Q: What does rSCAN give for NiAs-type BiPt (P6_3/mmc)?
A: The density of states within about 0.2 eV of the Fermi level is 0.453 states/eV per atom.

Q: What does PBE give for monoclinic WNb3 (P2/m)?
A: The density of states within about 0.2 eV of the Fermi level is 1.049 states/eV per atom and the mean Fermi velocity is 4.840 10⁵ m/s.

Q: What does PBEsol give for monoclinic SnSi7 (Cm) (with the lattice vectors of Si7Ge)?
A: The density of states within about 0.2 eV of the Fermi level is 0.042 states/eV per atom.

Q: What does PBEsol give for PtCu4Al2 (R3m) (+1.6% uniaxial strain along [0001], other dimensions held)?
A: The density of states within about 0.2 eV of the Fermi level is 0.337 states/eV per atom, the energy relative to the unstrained cell is 2.025 meV/atom and the uniaxial stress, positive in tension is 3.498 GPa.